Simulation summary

Within r2SCAN with a full core hole, an O atom (neighbours In at 2.07 Å (which has 6 O), In at 2.10 Å (5 O), In at 2.12 Å (5 O); 2.43 Å from the defect) at an O vacancy (charge +2; the missing O was bonded to 2 In, 1 Ga and 1 Zn; nearest metals Zn at 2.2 Å, In at 2.5 Å, In at 2.6 Å, Ga at 3.0 Å and Ga at 3.3 Å) in low-density a-InGaZnO4 (ρ = 5.53 g/cm³) (remark: such values missed their lab check; a learned potential made the glass; includes a lasting rearrangement of the glass) is found to have an O K-edge XAS onset shift vs. the same atom in the defect-free structure of -0.61 eV and an O K-edge NEXAFS centroid shift referenced to the same atom without the defect of -0.27 eV.